Simulation summary

Within r2SCAN with half a core hole, an O atom (neighbours Ga at 1.86 Å (which has 4 O), Ga at 1.88 Å (4 O), In at 2.18 Å (5 O)) in amorphous In-Ga-Zn oxide (In:Ga:Zn = 2:2:1) (defect-free, quenched sample 6, 1 eV broadening, energy scale calibrated to ZnO's measured peak) (remark: not checked against measurements; a learned potential made the glass) is found to have a maximum cross-section σ_max of the 1st of 2 O K-edge absorption peaks of 1.25 Mb and a X-ray absorption cross-section σ at the 2nd of 2 O K-edge peaks of 0.45 Mb.